Calculated properties

We ran PBE on monoclinic NaY2ScS4 (space group C2/m) and found that its D(E) averaged from about 0.2 eV below to about 0.2 eV above EF is 0.354 states/eV per atom.
When a thin (110)-oriented layer of AuCu (about 10 Å thick, with Ti for the outermost Au) is calculated with PBEsol (remark: doubtful), the D(E) averaged from about 0.2 eV below to about 0.2 eV above EF is 0.989 states/eV per atom.
We ran PBE on a thin (100)-oriented layer of tricopper silicide (Cu3Si) (about 7 Å thick, with Au for the outermost Cu) and found that its D(E) averaged from about 0.2 eV below to about 0.2 eV above EF is 0.349 states/eV per atom.
When a thin (11-20)-oriented layer of PdAu (about 7 Å thick ({110} on the underlying cubic axes), with Pt for the outermost Pd) is calculated with PBEsol, the D(E) averaged from about 0.2 eV below to about 0.2 eV above EF is 0.961 states/eV per atom.
We ran optB88-vdW on orthorhombic platinum silicide(001) surface (9.0 Å film) and found that its D(E) averaged from about 0.2 eV below to about 0.2 eV above EF is 0.458 states/eV per atom.
When face-centered cubic cobalt(001) surface (5.3 Å film) is calculated with revPBE, the D(E) averaged from about 0.2 eV below to about 0.2 eV above EF is 1.486 states/eV per atom, the spin polarization ratio near the Fermi energy is -78.80 % and the highest spin magnetic moment among all atomic sites is 1.886 Bohr magnetons.
When the (11-20) surface of WC-type VN (space group P-6m2) (8.2 Å film) is calculated with PBE, the D(E) averaged from about 0.2 eV below to about 0.2 eV above EF is 0.650 states/eV per atom.
We ran PBEsol on B2 TiRu and found that its D(E) averaged from about 0.2 eV below to about 0.2 eV above EF is 0.263 states/eV per atom.
When tetragonal TiTaRu2(110) surface (space group P4/mmm) (6.5 Å film) is calculated with PBEsol (remark: doubtful), the D(E) averaged from about 0.2 eV below to about 0.2 eV above EF is 0.761 states/eV per atom.
We ran PBEsol on delafossite PtCoO2(11-20) surface (7.0 Å film) and found that its D(E) averaged from about 0.2 eV below to about 0.2 eV above EF is 0.552 states/eV per atom.
When trigonal Si3CGe2 (space group P3m1) is calculated with r2SCAN, the D(E) averaged from about 0.2 eV below to about 0.2 eV above EF is 0.111 states/eV per atom.
When the (100) surface plane of tetragonal vanadium disulfide (VS2) (space group P4_2/mnm) (8.5 Å film) is calculated with PBE, the D(E) averaged from about 0.2 eV below to about 0.2 eV above EF is 0.937 states/eV per atom.
We ran PBE on orthorhombic Fe2CoPt (space group Immm) and found that its D(E) averaged from about 0.2 eV below to about 0.2 eV above EF is 0.947 states/eV per atom, its average band velocity magnitude at EF is 2.794 10⁵ m/s, its spin polarization ratio near the Fermi energy is -70.24 % and its highest spin magnetic moment among all atomic sites is 2.813 Bohr magnetons.
When rock-salt zirconium nitride(001) surface (11.5 Å film) is calculated with PBEsol, the D(E) averaged from about 0.2 eV below to about 0.2 eV above EF is 0.333 states/eV per atom.
We ran LDA on Sc2VN3 (space group P-3m1) and found that its D(E) averaged from about 0.2 eV below to about 0.2 eV above EF is 0.270 states/eV per atom.
When FeB-type titanium monosilicide(001) surface (9.9 Å film) is calculated with LDA (VWN), the D(E) averaged from about 0.2 eV below to about 0.2 eV above EF is 0.848 states/eV per atom.